DFT results

clean β-Ga2O3(010) surface, surface Ga atom (bonded to 5 O; 1.7 Å below the adsorbate-free surface's top heavy atom) beside reacted AlCl3 (split into AlCl2 (on Ga and O) and Cl (on Ga)), coverage 0.73 per nm² / r²SCAN+rVV10 (remark: the surface is metastable, as it has a lower form; other products may be lower) / minimum Ga–O bond length: 1.84 Å / longest Ga-O bond distance: 2.08 Å